* CrPd5Sb (P4/mmm): r²SCAN + SOC chromium orbital moment m_orb for S ∥ c 0.024 μB, Cr orbital moment for magnetization along the a axis 0.024 μB
* TmNbO4 (C2/c): DFT (r2SCAN) electron polaron effective mass 5.7 mₑ, hole effective mass including the polaron correction 7.5 mₑ
* R-3c IrF3(10-14) on P3121 GeO2(10-11): r²SCAN+rVV10 work of separation W_sep 1.69 J/m2, interfacial dipole shift -0.26 eV
* Sr3Ag2Sc2O5S2 (I4/mmm): r²SCAN + SOC Seebeck coefficient α at 900 K without doping -450 μV/K
* Ti2CrAu (P4/mmm): r²SCAN + SOC titanium orbital moment m_orb for S ∥ c 0.007 μB, Ti orbital moment for magnetization along [110] 0.000 μB, Cr orbital moment for magnetization along [110] -0.003 μB, Au orbital moment for magnetization along [110] -0.002 μB
* Ba5Sn2Bi (I4/mcm): DFT (r2SCAN) shortest Sn–Sn distance 3.02 Å, Ba–Sn nearest-neighbor distance 3.61 Å, Ba–Bi nearest-neighbor distance 3.83 Å
* Ti4Nb4Al (Fmmm): DFT (r2SCAN) (remark: With all its spins parallel, the crystal lies 7.4 meV per spin above this order in r2SCAN, which is far less than in the model. So its spins don't follow the model, and none of these values can be relied on) Curie–Weiss θ 268 K, minimum magnon velocity v_min 30 km/s
* Rb3PuNb2O8 (P-3m1): r²SCAN+U E_above_hull 3 meV atom⁻¹
* Ti4VIr3 (I4/mmm): DFT (r2SCAN) A^U 0.06
* Y3PdSi2 (Pnma): DFT (r2SCAN) E_above_hull 5 meV atom⁻¹, N(E_F) 0.41 per eV per atom, bare electronic specific heat coefficient γ 5.76 mJ/(mol K²)
* BaCa2RhO5 (Immm): r²SCAN shifted to the HSE06 gap real refractive index (589 nm) 1.80
* Ca8PN4 (F-43m): DFT (r2SCAN) E_above_hull 103 meV atom⁻¹, E_coh 3.97 eV per atom
* CaIr2In5 (Immm): DFT (r2SCAN) Ir-site V_zz 14.6 ×10²¹ V/m², η_Q(Ir) 0.50
* LiIrPt2 (Cmmm), 193Ir nuclear gamma resonance (NGR) spectrum: DFT (r2SCAN) ΔE_Q(Ir) 0.86 mm/s, Ir-site V_zz 5.43 ×10²¹ V/m², η_Q(Ir) 0.44
* Ti4Mn3Ga (Pmmm): r²SCAN + SOC anisotropy constant K 0.062 MJ/m³, anisotropy energy E_ani 0.015 meV per magnetic atom, μ₀H_a 0.67 T, magnetic hardness parameter κ 1.19, theoretical maximum energy product 11 kJ/m³
* HfFeRuSi (F-43m): DFT (r2SCAN) electron polaron effective mass 1.2 mₑ
* BaAg2IrBr8 (P-1): r²SCAN+rVV10 η_Q(Ag) 0.25
* La5AuGa4Al15 (I4mm), 197Au nuclear gamma resonance (NGR) spectrum: DFT (r2SCAN) ΔE_Q(Au) 0.07 mm/s, Au-site V_zz 0.67 ×10²¹ V/m², η_Q(Au) 0.00
* MgSiAsP (I212121), silicon vacancy (VSi): hybrid DFT (HSE06) (remark: further charges may be stable) (2-/0) thermodynamic transition level below the conduction band edge 0.08 eV
* LaIrGa4 (Cmcm): DFT (r2SCAN) Ir-site V_zz 9.72 ×10²¹ V/m², η_Q(Ir) 0.39
* Cu3Au(111) on Mo2N(001) (anti-anatase structure): r²SCAN+rVV10 angle of contact 21 °
* MnV2Te4 (C2/m): r²SCAN + SOC anisotropy constant K 0.86 MJ/m³, anisotropy energy E_ani 0.32 meV per magnetic atom, μ₀H_a 3.6 T, magnetic hardness parameter κ 1.75, theoretical maximum energy product 70 kJ/m³
* UOsB4 (Cmmm): DFT (r2SCAN) Os-site V_zz -5.10 ×10²¹ V/m², η_Q(Os) 0.66, magnitude of e²qQ/h at the Os site 106 MHz, highest pure quadrupole resonance frequency of osmium 56.8 MHz
* InGa5As4 (R3m), holes: r²SCAN + SOC (remark: The undoped crystal's own electrons and holes change the coefficient by 10 μV/K or more up to 10²⁰ per cm³ at 300 K, up to 10²⁰ at 600 K and up to 10²⁰ at 900 K, and the second set's often at heavier doping and lower temperature too. Those values, of which some even have their sign reversed, hang on the overlap, and on giving electrons and holes the same relaxation time. r2SCAN can close a real gap. HSE06 gives these bands no gap) S at carrier concentration 1e+18 cm⁻³ and T = 600 K -6 μV/K, S at carrier concentration 1e+19 cm⁻³ and T = 600 K -6 μV/K, S at carrier concentration 1e+21 cm⁻³ and T = 600 K -3 μV/K
* KNiCoF6 (C2): r²SCAN+U computed minimum direct band gap 1.99 eV
* Sr3Pt2Sn2 (Pbcm): DFT (r2SCAN) Pt-site V_zz 38.2 ×10²¹ V/m², η_Q(Pt) 0.34
* Zn2V3O8 (P1): r²SCAN+U V/N 10.8 Å^3/atom
* Pd6Au2Ga (P42/mnm), 197Au nuclear gamma resonance (NGR) spectrum: DFT (r2SCAN) ΔE_Q(Au) -0.52 mm/s, Au-site V_zz -4.81 ×10²¹ V/m², η_Q(Au) 0.27
* Cu2NiInS4 (I-42m): DFT (r2SCAN) A^U 1.3
* Rb2IrBr2F4 (I4/mmm): DFT (r2SCAN) modulus of the Ir atomic spin moment with SO coupling 0.27 μB, total spin mag. moment incl. SO coupling 0.47 μB per formula unit
* zincite (ZnO), at the r2SCAN geometry: G0W0@r²SCAN, plus r²SCAN's shift by spin-orbit coupling computed minimum direct band gap 3.12 eV [expt.: band gap 3.37 eV (wurtzite, bulk)]
* Cd2Re2O7 (Fd-3m): vdW-DF3-opt2 m_spin(Re) 0.00 μB